Calculated properties

cubic cobalt (Co) (Fm3̄m), foreign Al atom on the (111) crystal face, unreconstructed stepped (332) surface, 11.3 Å wide terraces, close-packed B steps with triangular microfacets, one step-edge Co replaced by Al every 7.3 Å along the edge
functional: RPBE on rescaled PBEsol geometries
atomic magnetic moment of aluminum: 0.1 μB